Calculated properties

Formula, Space group, Case, Method, Remark, Result
monoclinic hafnium oxide, "P2₁/c, No. 14", "native oxygen interstitial adjacent to an interstitial hydrogen atom (Oᵢ–Hᵢ), charge +1, at a 3-fold site of O, C1 symmetry, local vibrational mode: the 2nd highest of 4, a bend or wag of H across its bond to O", RPBE at r2SCAN's lattice, -, harmonic wavenumber 886 cm-1
bare Si(001)-2×1, -, "band of the antisymmetric Si-H stretch of SiH3 bonded to Si (2 modes per cell) at the reacting site after the step SiH4(g) → SiH3* + H* (at the two atoms of one dimer (bare Si and bare Si)), 2.4 nm² per periodic cell", rev-vdW-DF2, the product may have lower forms, harmonic wavenumber (intensity-weighted mean) 2139 cm-1
beta-silicon nitride, -, "substitutional magnesium impurity at the silicon site adjacent to a substitutional carbon impurity at the silicon site (MgSi–CSi), charge -1, C1 symmetry, local vibrational mode: the 3rd highest of 3 found about its light atoms, mostly of atoms other than the defect's C, in a phonon gap", PBEsol at r2SCAN's lattice, "its lab check passed, but had no case like this; further local modes may be missing; may lie within the host's longitudinal optical band", harmonic wavenumber 774 cm-1
amorphous SiO₂ with 4.1 OH/nm², -, "band of the C-C stretch of CH bonded to two C (mixed with the bend of CH bonded to two C; the 2nd highest in wavenumber of 4 such; one mode per cell) at the reacting site after the step O-H* + SiPh(OMe)3 → O-SiPh(OMe)2* + MeOH, 1.5 nm² per periodic cell", rev-vdW-DF2, "such values missed their lab check in r2SCAN+rVV10; one small patch, and a learned potential made the glass; the product may have lower forms", harmonic wavenumber 1334 cm-1